Task: estimate the r²SCAN result for KCuC2 (potassium copper carbide) in P4_2/mmc.
Answer: mean electron effective mass 0.38 m_e

Task: estimate the PET-OMat-S (machine-learned potential) result for HfCrCu6 intermetallic in P4/mmm ((1,1) superlattice).
Answer: volume 13.7 Å³/atom

Task: estimate the HSE result for Mg3Cd3SeSTe4 in Cm ((1,1) superlattice).
Answer: mean distance from S to its 4 nearest neighbours 2.559 Å and mean distance from Se to its 4 nearest neighbours 2.626 Å

Task: estimate the GGA-PBEsol result for Cr4BC in P4/nbm ((1,1) superlattice).
Answer: volume 8.9 Å³/atom

Q: What does GGA-PBEsol give for CsPbP (cesium lead phosphide) in R3m?
A: The volume is 34.5 Å³/atom.

Task: estimate the BEEF-vdW result for a 2D sheet of Mn2Ga2Se5 (manganese gallium selenide) (bilayer, parallel stacking, Se over Se) (remark: doubtful).
Answer: spin polarisation near the Fermi level 14.16 %

Task: estimate the DFT-LDA result for ScInTe2 (scandium indium telluride) in P-6m2 ((2,2) superlattice) (remark: doubtful: it includes the strain energy of another functional's geometry).
Answer: formation energy -0.78 eV/atom

Task: estimate the PET-OMat-S (machine-learned potential) result for LaZrP2 in R-3m.
Answer: volume 22.3 Å³/atom